Computed values

At the PET-OMAD-S (machine-learned potential) level, PbGe2Si2 (Imm2, no. 44) (remark: without LO-TO splitting) shows a highest zone-center phonon frequency of 436 cm-1.
According to HSEsol, SnZnCuRu (F-43m, no. 216) has a volume of 14.5 Å³/atom.